the reaction MoOCl4(g) + 3 SiH4(g) → MoSi2(s) + SiCl4(g) + 5 H2(g) + H2O(g) was studied in rev-vdW-DF2 (remark: this method missed its lab check, putting depositions too far uphill), where its ΔE_elec of reaction equals -4.17 eV, its ΔG at 200 °C with each gas at 1 bar equals -5.53 eV, its ΔG at 300 °C with each gas at 1 bar equals -5.82 eV and its ΔG at 400 °C with each gas at 1 bar equals -6.11 eV.